## MgLa2Cu3Al4 (#115), -1.2% (100) biaxial strain
HSE results
theoretical E_gap: 0.00 eV

## TaNiAgAl (#216)
LDA results
volume: 14.2 Å³ per atom

## GeSe (#194)
r2SCAN+rVV10 results
mass density: 5.610 g cm⁻³
average nearest-neighbor distance: 2.826 Å
lattice parameter along the a axis: 3.869 Å
c-axis length: 6.922 Å
minimum distance from Ge to any other atom: 2.826 Å
experiment: GeSe (Pnma): density = 5.6 g/cm³

## ordered Cd0.25Mg0.75S0.5Te0.5 (#160)
B3LYP results
theoretical minimum vertical band gap: 1.997 eV